DFT results

Tl2MoI4Cl2 (space group P-1) / r²SCAN+U+rVV10 shifted to the HSE06 gap / principal refractive index at 589 nm (38° from a) 1.19 / refractive index n at 30° from [010] (λ = 589 nm) 2.49 / n (λ = 589 nm, E at 48° to c) 2.59
PbBi6O4(PO4)4 (space group P-1) / r²SCAN shifted to the HSE06 gap + SOC / refractive index n at 29° from [010] (λ = 589 nm) 2.12 / n (λ = 589 nm, E at 47° to c) 2.17 / n (λ = 589 nm, E at 48° to c) 2.18
NaTlCa2Cl6 (space group R3) / r²SCAN+rVV10 shifted to the HSE06 gap / ordinary refractive index at 589 nm 1.77 / nc(589 nm) 1.75
Na2VBr2Cl2 (space group Cmmm) / r²SCAN+U+rVV10 shifted to the HSE06 gap / na(589 nm) 1.74 / refractive index nb at 589 nm 1.73 / nc(589 nm) 1.77
BiZn2ScO6 (space group R3) / r²SCAN shifted to the HSE06 gap / ordinary refractive index at 589 nm 2.23 / nc(589 nm) 2.18
K2Cd3Ge2S8 (space group C2) / r²SCAN+rVV10 shifted to the HSE06 gap / refractive index nb at 589 nm 2.23 / n (λ = 589 nm, E at 28° to c) 2.37 / principal refractive index at 589 nm (31° from a) 2.41
Ag2RhV2Se6 (space group P-1) / r²SCAN shifted to the HSE06 gap / refractive index n at 29° from [010] (λ = 589 nm) 3.61 / n (λ = 589 nm, E at 14° to c) 3.63 / principal refractive index at 589 nm (47° from a) 4.75
CsNiO2 (space group C2/m) / r²SCAN+U shifted to the HSE06 gap / refractive index nb at 589 nm 1.63 / principal refractive index at 589 nm (18° from a) 1.96 / n (λ = 589 nm, E at 19° to c) 2.35